{"formula": "a Ge dangling bond (backed by two Si and one Ge) near the interface of SiO2 on relaxed Si0.5Ge0.5(001)", "case": "1.4 Å into the Si0.5Ge0.5 from interface 1, total charge 0, reaction: Ge-Cl + H2O → Ge-OH + HCl", "xc": "HISS", "remark": "one path at one site in one model; more than one step, with one saddle converged; not checked against measurements", "energy of the transition state relative to the neutral passivated site alone and H2O in the gas [eV]": 1.08}